{"formula": "Ti3Sn", "sg": "Pm-3n", "xc": "r2SCAN", "bare intraband plasma frequency ħω_p [eV]": 2.74, "lowest plasmon energy ħω_pl [eV]": 16.53, "solar-weighted absorptance of an optically thick sample [%]": 44, "fraction of daylight transmitted by a 10-nm-thick film [%]": 23, "avg. Im ε_inter for λ from 800 to 2500 nm": 36}
{"formula": "Ba3In3Sn8", "sg": "Immm", "xc": "r2SCAN", "bare intraband plasma frequency ħω_p [eV]": 3.83, "smallest eigenvalue of the unscreened plasma frequency tensor [eV]": 2.95, "lowest plasmon energy ħω_pl [eV]": 11.12, "−ε′/ε″ (633 nm)": 0.45, "solar-weighted absorptance of an optically thick sample [%]": 33, "fraction of daylight transmitted by a 10-nm-thick film [%]": 22}
{"formula": "Mg4CuGa", "sg": "C2/c", "xc": "r2SCAN", "bare intraband plasma frequency ħω_p [eV]": 5.39, "smallest eigenvalue of the unscreened plasma frequency tensor [eV]": 5.01, "lowest plasmon energy ħω_pl [eV]": 11.86, "−ε′/ε″ (633 nm)": 1.0, "solar-weighted absorptance of an optically thick sample [%]": 21, "fraction of daylight transmitted by a 10-nm-thick film [%]": 17}
{"formula": "Y2TiIr4Ga3", "sg": "P-4m2", "xc": "r2SCAN", "bare intraband plasma frequency ħω_p [eV]": 3.14, "smallest eigenvalue of the unscreened plasma frequency tensor [eV]": 2.23, "lowest plasmon energy ħω_pl [eV]": 14.82, "solar-weighted absorptance of an optically thick sample [%]": 46, "fraction of daylight transmitted by a 10-nm-thick film [%]": 24, "spectral width of the hyperbolic regime [eV]": 0.00}